Calculated properties

r2SCAN predicts that Ta-doped InGaZnO₄ (R3m, 11.1% of Ga sites substituted, 1.4×10²¹ cm⁻³) (crystal with Ga and Zn in separate layers, periodic array of neutral dopants, at the undoped r2SCAN lattice, no spin-orbit coupling) (remark: not checked against measurements) has a mean energy of the lowest Ta d level in the conduction band (above the valence band edge) of 3.96 eV, a bottom of the lowest Ta d level in the conduction band (above the valence band edge) of 3.81 eV, a top of the lowest Ta d level in the conduction band (above the valence band edge) of 4.01 eV, a filling of the lowest Ta d level in the conduction band of 0.0 % and a share on Ta of the lowest Ta d level in the conduction band of 61 %.

HSE06 on r²SCAN geometries gives P42/mnm SnO₂ with [Ta_Sn] = 1.7×10²¹ cm⁻³ (6.25% of Sn sites) (periodic array of neutral dopants, at the undoped r2SCAN lattice, no spin-orbit coupling) (remark: not checked against measurements) a mean energy of the lowest Ta d level in the conduction band (above the valence band edge) of 4.60 eV, a bottom of the lowest Ta d level in the conduction band (above the valence band edge) of 4.60 eV, a top of the lowest Ta d level in the conduction band (above the valence band edge) of 4.61 eV, a filling of the lowest Ta d level in the conduction band of 0.0 % and a share on Ta of the lowest Ta d level in the conduction band of 59 %.

r2SCAN gives Ga-site-doped InGaZnO₄ (R3m, Ta/(Ta + Ga) = 6.25 at.%, N_Ta = 7.7×10²⁰ cm⁻³) (crystal with Ga and Zn in separate layers, periodic array of neutral dopants, at the undoped r2SCAN lattice, no spin-orbit coupling) (remark: not checked against measurements) a mean energy of the lowest Ta d level in the conduction band (above the valence band edge) of 3.87 eV, a bottom of the lowest Ta d level in the conduction band (above the valence band edge) of 3.82 eV, a top of the lowest Ta d level in the conduction band (above the valence band edge) of 3.96 eV, a filling of the lowest Ta d level in the conduction band of 0.0 % and a share on Ta of the lowest Ta d level in the conduction band of 62 %.

HSE06 on r²SCAN geometries gives tantalum-doped In₂O₃ (Ia-3) containing 9.5×10²⁰ cm⁻³ of substitutional Ta_In (3.12% of that sublattice) (periodic array of neutral dopants, site beside 6 O, at the undoped r2SCAN lattice, site symmetry 2, no spin-orbit coupling) (remark: not checked against measurements; another form is close in energy, and other methods may prefer it) a mean energy of the lowest Ta d level in the conduction band (above the valence band edge) of 5.37 eV, a bottom of the lowest Ta d level in the conduction band (above the valence band edge) of 5.33 eV, a top of the lowest Ta d level in the conduction band (above the valence band edge) of 5.43 eV, a filling of the lowest Ta d level in the conduction band of 0.0 % and a share on Ta of the lowest Ta d level in the conduction band of 50 %.

TASK on r²SCAN geometries gives P42/mnm SnO₂ with [Ta_Sn] = 1.1×10²¹ cm⁻³ (4.17% of Sn sites) (periodic array of neutral dopants, at the undoped r2SCAN lattice, no spin-orbit coupling) (remark: not checked against measurements) a mean energy of the lowest Ta d level in the conduction band (above the valence band edge) of 4.14 eV, a bottom of the lowest Ta d level in the conduction band (above the valence band edge) of 4.08 eV, a top of the lowest Ta d level in the conduction band (above the valence band edge) of 4.31 eV, a filling of the lowest Ta d level in the conduction band of 0.0 % and a share on Ta of the lowest Ta d level in the conduction band of 60 %.